Simulation summary

* Cu(111) (clean surface), C atom (bonded to 2 H and 2 C; one of 2 alike) of intact adsorbed (di-sec-butylamino)silane, surface coverage 1.14 nm⁻²: r²SCAN ΔSCF on r²SCAN+rVV10 geometries (remark: not checked against measurements) core-level C 1s binding-energy shift (relative to C bonded to 2 H and 2 C in gaseous SiH3(NsBu2), after adding the adsorbate-free surface's work function) -0.80 eV, initial-state part of the C 1s shift (relative to C bonded to 2 H and 2 C in gaseous SiH3(NsBu2), after adding the adsorbate-free surface's work function) 1.08 eV, final-state (screening) part of the C 1s shift (relative to C bonded to 2 H and 2 C in gaseous SiH3(NsBu2), after adding the adsorbate-free surface's work function) -1.88 eV
* Si(100)-(2×1), with one OH and one H on each dimer, and every OH on the same side of the row, C atom (in a molecule with no bond to the surface; bonded to 3 H and C) of intact adsorbed BuNH2, coverage 0.85 per nm²: PBEsol ΔSCF on r²SCAN+rVV10 geometries (remark: not checked against measurements; the surface is metastable, as it has a lower form) core-level C 1s binding-energy shift (relative to C bonded to 3 H and C in gaseous BuNH2) -1.12 eV
* hydroxylated (-111) surface of monoclinic ZrO2 with 4.5 bridging OH groups per nm², C atom (bonded to 3 H and C; one of 3 alike) of intact adsorbed (3-aminopropyl)triethoxysilane, surface coverage 0.75 nm⁻²: r²SCAN ΔSCF on r²SCAN+rVV10 geometries (remark: not checked against measurements; a bond of the surface opens) core-level C 1s binding-energy shift (relative to C bonded to 3 H and C in gaseous APTES) -0.32 eV, initial-state part of the C 1s shift (relative to C bonded to 3 H and C in gaseous APTES) 0.97 eV, final-state (screening) part of the C 1s shift (relative to C bonded to 3 H and C in gaseous APTES) -1.29 eV
* hydroxylated α-Al2O3(0001), with 15.3 bridging OH per nm², C atom (in C13H17HfO; bonded to H and 2 C; one of 3 alike) of the adsorbed product of the step O-H* + Hf(MeCp)2Me(OMe) → O-Hf(MeCp)2(OMe)* + CH4, coverage 0.73 per nm²: PBEsol ΔSCF on r²SCAN+rVV10 geometries (remark: not checked against measurements; the product may have lower forms) core-level C 1s binding-energy shift (relative to C bonded to H, 2 C and Hf in gaseous Hf(MeCp)2Me(OMe), a mean over 4 such atoms) -2.65 eV
* 4H-silicon carbide, pair made of a Si vacancy defect and F in an interstitial position (Vac_Si–F_i), 4H polytype, charge -3, on the Si site with 4 C at 1.88 to 1.89 Å, atom: C with 1 F at 1.42 Å and 3 Si at 1.86 to 1.89 Å, 1.4 Å from the defect: r²SCAN ΔSCF (remark: such values missed their lab check) core-level C 1s binding-energy shift (relative to the same site in the perfect crystal) 0.56 eV, core-level C 1s binding-energy shift (relative to the mean over C's sites in the perfect crystal) 0.54 eV, initial-state part of the C 1s shift (relative to the same site in the perfect crystal) 0.36 eV, final-state (screening) part of the C 1s shift (relative to the same site in the perfect crystal) 0.20 eV
* bare TiN (100) substrate, C atom (bonded to 2 F, and to N and Ti of the surface) of intact adsorbed CF2, surface coverage 0.86 nm⁻²: RPBE ΔSCF on r²SCAN+rVV10 geometries (remark: not checked against measurements) core-level C 1s binding-energy shift (relative to C bonded to 2 F in gaseous CF2, after adding the adsorbate-free surface's work function) -7.37 eV
* W(110) (clean surface), C atom (in C5H5Co; bonded to H, 2 C and Co; one of 5 alike) of the adsorbed product of the step Co(C5H5)(CO)* → Co(C5H5)* + CO* (earlier: CoCp(CO)2 dissociates at its bond to CO), surface coverage 0.88 nm⁻²: r²SCAN ΔSCF on r²SCAN+rVV10 geometries (remark: not checked against measurements; the product may have lower forms) core-level C 1s binding-energy shift (relative to C bonded to H, 2 C and Co in gaseous CoCp(CO)2, after adding the adsorbate-free surface's work function) -1.79 eV, initial-state part of the C 1s shift (relative to C bonded to H, 2 C and Co in gaseous CoCp(CO)2, after adding the adsorbate-free surface's work function) 0.40 eV, final-state (screening) part of the C 1s shift (relative to C bonded to H, 2 C and Co in gaseous CoCp(CO)2, after adding the adsorbate-free surface's work function) -2.19 eV
* pristine β-Si3N4(0001), C atom (in C4H10AlO; bonded to 3 H and C; one of 2 alike) of the adsorbed product of the step AlMe2(OiPr) → AlMe(OiPr)* + Me*, surface coverage 0.67 nm⁻²: HSE06 ΔSCF on r²SCAN+rVV10 geometries (remark: not checked against measurements; the surface is metastable, as it has a lower form; the product may have lower forms) core-level C 1s binding-energy shift (relative to C bonded to 3 H and C in gaseous AlMe2(OiPr)) 0.32 eV
* hydroxylated monoclinic HfO2(-111), with 2.3 terminal OH and 2.3 bridging OH per nm², C atom (bonded to H, 2 C and Hf; one of 8 alike) of intact adsorbed Hf(MeCp)2Me(OMe), coverage 0.76 per nm²: PBEsol ΔSCF on r²SCAN+rVV10 geometries (remark: not checked against measurements) core-level C 1s binding-energy shift (relative to C bonded to H, 2 C and Hf in gaseous Hf(MeCp)2Me(OMe), a mean over 8 such atoms) -0.29 eV
* bare zinc-blende ZnS(110), C atom (bonded to O and 2 C; one of 2 alike) of intact adsorbed acetylacetone (enol), surface coverage 0.82 nm⁻²: PBEsol ΔSCF on r²SCAN+rVV10 geometries (remark: not checked against measurements; less sure, as electrons probably drifted into a level that the hole pulls down) core-level C 1s binding-energy shift (relative to C bonded to O and 2 C in gaseous Hacac, C-O 1.25 Å, C-C 1.43 to 1.50 Å) -0.10 eV
* SiO2 on the polar faces of 4H-SiC, C atom (bonded to 1 C at 1.57 Å and 3 Si at 1.92 to 1.94 Å; 1.7 Å from the defect's centre; 5.9 Å into the 4H-SiC from the interface at the C face (000-1) of 4H-SiC) at a Si vacancy (charge +1; spin moment 1 μB; 6.4 Å into the 4H-SiC from the interface at the C face (000-1) of 4H-SiC) in a stack: HSE06 ΔSCF (remark: atoms' shifts narrowly missed their lab check; one small model of the interface; the mean of any spin-split line; atoms move off their sites) core-level C 1s binding-energy shift (relative to the same atom without the defect) 1.11 eV
* bare GaN(10-10), C atom (bonded to H, 2 C and Mg; one of 4 alike) of intact adsorbed MgCp2, coverage 1.01 per nm²: PBEsol ΔSCF on r²SCAN+rVV10 geometries (remark: not checked against measurements; partly dissociated, with a bond stretched by over 18%) core-level C 1s binding-energy shift (relative to C bonded to H, 2 C and Mg in gaseous MgCp2) -0.32 eV